Ru4N [Pm-3m] by PBEsol → electronic density of states near the Fermi level (within about 0.2 eV) 1.079 states/eV per atom
ZrSnSe4, sheet by vdW-DF2 → electronic density of states near the Fermi level (within about 0.2 eV) 0.201 states/eV per atom
ZrTiN2 [P4/mmm], -1.6% biaxial strain in the (001) plane by PBEsol → electronic density of states near the Fermi level (within about 0.2 eV) 0.393 states/eV per atom, average v_F 7.583 10⁵ m/s, strain energy 12.62 meV per atom, mean in-plane stress σ_∥ (positive = tensile) -12.04 GPa
SnSi2 [Imma], pressure: 3 GPa by PW91 → electronic density of states near the Fermi level (within about 0.2 eV) 0.142 states/eV per atom
Ba4Bi2PN [Amm2] by r²SCAN+SOC (remark: doubtful) → electronic density of states near the Fermi level (within about 0.2 eV) 0.447 states/eV per atom
bct Sn [I4/mmm] by PBE+D3 → electronic density of states near the Fermi level (within about 0.2 eV) 0.518 states/eV per atom, average v_F 15.43 10⁵ m/s, Hill shear modulus 8.14 GPa, Young's modulus (Voigt–Reuss–Hill average) 23.11 GPa, elastic stiffness coefficient c11 59.53 GPa, elastic stiffness coefficient c12 42.03 GPa; vs experiment: Sn (I41/amd): shear modulus 19 GPa (single crystal), Young's modulus 45 GPa (293 K)
Mg2PtAg [P4/mmm], [100]–[001] shear strain: +5.4% by PBEsol → electronic density of states near the Fermi level (within about 0.2 eV) 0.331 states/eV per atom, average v_F 7.893 10⁵ m/s, shearing stress 3.776 GPa
L10 NiCu by LDA (VWN) (remark: doubtful) → electronic density of states near the Fermi level (within about 0.2 eV) 1.122 states/eV per atom
Hg2CuSn [Fm-3m], same cell size and shape as Rh2CuSn by rev-vdW-DF2 → electronic density of states near the Fermi level (within about 0.2 eV) 0.420 states/eV per atom, average v_F 11.58 10⁵ m/s
TaMo3N4 [P2/m] by r²SCAN → electronic density of states near the Fermi level (within about 0.2 eV) 0.466 states/eV per atom
NbMoSe4, sheet by GFN1-xTB (tight binding) → electronic density of states near the Fermi level (within about 0.2 eV) 0.712 states/eV per atom
Pt6GeSi2 [P-62m], +2% biaxial strain in the (0001) plane by PBE → electronic density of states near the Fermi level (within about 0.2 eV) 0.206 states/eV per atom, mean in-plane stress σ_∥ (positive = tensile) 2.457 GPa
ordered Mn2Ga0.5Al0.5B2 [C2/m] by revPBE → electronic density of states near the Fermi level (within about 0.2 eV) 0.525 states/eV per atom, DOS spin polarization near E_F 37.94 %, largest local spin magnetic moment μ_spin 0.461 μ_B
Co3Cu [P4/mmm] by vdW-DF-cx → electronic density of states near the Fermi level (within about 0.2 eV) 1.122 states/eV per atom, average v_F 2.801 10⁵ m/s, DOS spin polarization near E_F -69.89 %, largest local spin magnetic moment μ_spin 1.536 μ_B
CoNi3Al4 [P4/mmm], +1.5% biaxial strain in the (001) plane by PBE → electronic density of states near the Fermi level (within about 0.2 eV) 0.624 states/eV per atom
Ti2CN [R-3m], +4.5% [1-100] uniaxial strain by PBE → electronic density of states near the Fermi level (within about 0.2 eV) 0.346 states/eV per atom, average v_F 5.752 10⁵ m/s, strain energy 25.89 meV per atom, σ (uniaxial, tension positive) 18.62 GPa
Ru3Ga4 [C2/m], under biaxial strain of +1% in the (100) plane by r²SCAN → electronic density of states near the Fermi level (within about 0.2 eV) 0.703 states/eV per atom
SrCoNO2 [P4/mmm] by revPBE → electronic density of states near the Fermi level (within about 0.2 eV) 0.719 states/eV per atom, DOS spin polarization near E_F -34.85 %, largest local spin magnetic moment μ_spin 0.403 μ_B
VO2(R) by rev-vdW-DF2 → electronic density of states near the Fermi level (within about 0.2 eV) 0.529 states/eV per atom, DOS spin polarization near E_F 90.83 %, largest local spin magnetic moment μ_spin 1.027 μ_B
ZnPb3 [Fm-3m] by PBEsol → electronic density of states near the Fermi level (within about 0.2 eV) 0.485 states/eV per atom, average v_F 10.08 10⁵ m/s
InAuO [Cmme], pressure: 3 GPa by r²SCAN → electronic density of states near the Fermi level (within about 0.2 eV) 0.091 states/eV per atom
InGaSbBi [R3m], under biaxial strain of +1.5% in the (10-10) plane by PBEsol → electronic density of states near the Fermi level (within about 0.2 eV) 0.111 states/eV per atom, strain energy 3.047 meV per atom, mean in-plane stress σ_∥ (positive = tensile) 1.012 GPa
ReSSe [R3m] by PBE+D3(BJ) → electronic density of states near the Fermi level (within about 0.2 eV) 0.689 states/eV per atom, average v_F 3.519 10⁵ m/s
TiNb3CN3 [P4/mmm], ε_biax = +2% in the (001) plane, all other strains zero by r²SCAN (remark: doubtful: the k-mesh, or the interpolation on it, may be too coarse) → electronic density of states near the Fermi level (within about 0.2 eV) 0.507 states/eV per atom
CrTe2, sheet by revPBE → electronic density of states near the Fermi level (within about 0.2 eV) 0.607 states/eV per atom, DOS spin polarization near E_F 66.12 %, largest local spin magnetic moment μ_spin 2.787 μ_B
CuGaO2 [R3m] by LDA+U → electronic density of states near the Fermi level (within about 0.2 eV) 0.291 states/eV per atom, average v_F 1.848 10⁵ m/s
TaZr2N3 [I4/mmm] by revTPSS → electronic density of states near the Fermi level (within about 0.2 eV) 0.351 states/eV per atom
ordered AlP0.5Sb0.5 [P4/mmm] by PBEsol+SOC → electronic density of states near the Fermi level (within about 0.2 eV) 0.496 states/eV per atom, average v_F 5.969 10⁵ m/s
Pd2CoNiO4 [P2/m] by optB88-vdW → electronic density of states near the Fermi level (within about 0.2 eV) 0.529 states/eV per atom, DOS spin polarization near E_F 46.96 %, largest local spin magnetic moment μ_spin 0.577 μ_B
TiSSe, sheet by PBEsol → electronic density of states near the Fermi level (within about 0.2 eV) 0.269 states/eV per atom, mean in-plane stiffness (2D Young's modulus) 65.24 N/m
MoReSe4 [P-6m2] by rVV10 → electronic density of states near the Fermi level (within about 0.2 eV) 0.605 states/eV per atom
CdIn2SnO6 [P-6m2] by r²SCAN → electronic density of states near the Fermi level (within about 0.2 eV) 0.093 states/eV per atom